Formula, Functional, Remark, Result
Co2MnSi(211) grown on Ca2Si(001), r2SCAN+rVV10, -, shortest nearest-neighbor distance across the interface 2.29 Å; interface dipole 1.57 eV
Cu3Al(021) grown on BaZrN2(001), r2SCAN+rVV10, -, shortest nearest-neighbor distance across the interface 1.92 Å; interface dipole 3.74 eV
"film of CaMg2As2(0001) on Na3P(10-10), fit 2", r2SCAN+rVV10 with HSE06 band edges, -, valence band step from the substrate to the film 0.188 eV; conduction band step from the substrate to the film 0.872 eV
CrB(111) grown on Ga2Se3(010), r2SCAN+rVV10, this method failed a lab check: work of separation, interfacial work of separation 1.12 J m-2
"Pt(111) grown on ScVO4(101), fit 2", r2SCAN+rVV10, this method failed a lab check: work of separation, interfacial work of separation 0.915 J m-2
YRh2(111) grown on NbSe2(0001), r2SCAN+rVV10, -, interfacial work of separation 2.28 J m-2; shortest nearest-neighbor distance across the interface 2.44 Å; work function difference (film minus the substrate) -2.40 eV
Au(111) grown on Sr2ZnN2(110), r2SCAN+rVV10, -, shortest nearest-neighbor distance across the interface 2.31 Å; interface dipole 2.62 eV
"GaAs–In0.1875Al0.125Ga0.6875As heterointerface, strained to GaAs (001)", HSE06 + spin-orbit coupling, -, conduction band step from the first layer to the second layer -0.0557 eV; valence band step from the second layer to the first layer -0.0191 eV; computed bandgap of the first layer 1.30 eV; computed bandgap of the second layer 1.23 eV
film of ScAuSn(100) on BaSnO3(100), r2SCAN+rVV10 with HSE06 band edges, -, valence band step from the substrate to the film 3.46 eV; conduction band step from the substrate to the film 1.03 eV
Cu2ZnSiS4(010) grown on AlSb(110), r2SCAN+rVV10, -, interfacial work of separation 0.643 J m-2; shortest nearest-neighbor distance across the interface 2.48 Å; interface dipole -0.189 eV
film of KF(100) on GeSe(001), r2SCAN+rVV10 with HSE06 band edges, -, valence band step from the substrate to the film -3.52 eV; conduction band step from the substrate to the film 3.55 eV
ZrO2 covered by Be3Ti, r²SCAN, a learned potential made the glass; this method failed a lab check: effective work function on HfO₂, effective work function (EWF) 3.84 eV